Calculated properties

At the GGA-PBEsol level, HfFe2 in Fd-3m (spins ferromagnetic) shows a density of states within about 0.2 eV of the Fermi level of 0.813 states/eV per atom, a spin polarisation near the Fermi level of -5.14 % and a largest spin moment on one atom of 1.723 μB.
According to GGA-PBEsol, Ge3Si2C3 in P3m1, #156 has a density of states within about 0.2 eV of the Fermi level of 0.145 states/eV per atom.
At the GGA-PBE level, 1T-nickel ditelluride in P-3m1, #164 shows a density of states within about 0.2 eV of the Fermi level of 0.529 states/eV per atom and a mean Fermi velocity of 6.069 10⁵ m/s.
According to DFT-LDA, Cd3PAs in Cmme, #67 has a density of states within about 0.2 eV of the Fermi level of 0.219 states/eV per atom.
According to GGA-PBE, NiCu4Al5 in C2/m, #12 (keeping the AgCu4Al5 lattice) has a density of states within about 0.2 eV of the Fermi level of 0.258 states/eV per atom.
At the LAK level, Fe2Mn in I4/mmm (remark: doubtful: it relaxed to a cell whose proportions differ from the given one's by over 8%) shows a density of states within about 0.2 eV of the Fermi level of 0.747 states/eV per atom, a mean Fermi velocity of 4.094 10⁵ m/s, a spin polarisation near the Fermi level of -63.36 % and a largest spin moment on one atom of 3.723 μB.
According to GGA-PBE, WMoCo6 in P-6m2 (+0.8% biaxial strain in the (11-20) plane) has a density of states within about 0.2 eV of the Fermi level of 0.728 states/eV per atom, a spin polarisation near the Fermi level of -13.71 %, a largest spin moment on one atom of 0.399 μB, an energy relative to the unstrained cell of 2.270 meV/atom and a mean in-plane stress, positive in tension of 4.104 GPa.
According to r²SCAN, Li2LaCd in Fm-3m has a density of states within about 0.2 eV of the Fermi level of 1.047 states/eV per atom and a mean Fermi velocity of 2.941 10⁵ m/s.
At the r²SCAN level, ordered NaIn0.5Ga0.5 in F-43m, #216 shows a density of states within about 0.2 eV of the Fermi level of 0.139 states/eV per atom.
According to rev-vdW-DF2, MoTiTe4 in P-3m1, #164 has a density of states within about 0.2 eV of the Fermi level of 0.494 states/eV per atom.
According to DFT-LDA, Cu2NiPbS4 in I-4, #82 (uniaxially strained by +1.6% along [001], zero transverse strain) has a density of states within about 0.2 eV of the Fermi level of 0.701 states/eV per atom.
At the GGA-PBEsol level, ordered NbAs0.5P0.5 in Imm2, #44 ([001] axis strained uniaxially by +0.75%) (remark: doubtful) shows a density of states within about 0.2 eV of the Fermi level of 0.177 states/eV per atom.
At the revPBE level, YZnIn in Imma, #74 ([010] axis strained uniaxially by -1.5%) shows a density of states within about 0.2 eV of the Fermi level of 0.839 states/eV per atom, an energy relative to the unstrained cell of 1.470 meV/atom and a uniaxial stress, positive in tension of -1.377 GPa.
At the r²SCAN level, Li2CdPd in Fm-3m, #225 shows a density of states within about 0.2 eV of the Fermi level of 0.309 states/eV per atom.
According to DFT-LDA, SnSi4C in P3m1 (+0.8% biaxial strain in the (0001) plane) (remark: doubtful) has a density of states within about 0.2 eV of the Fermi level of 0.165 states/eV per atom.
According to revTPSS, TiTa2NbC4 in C2/m, #12 has a density of states within about 0.2 eV of the Fermi level of 0.324 states/eV per atom.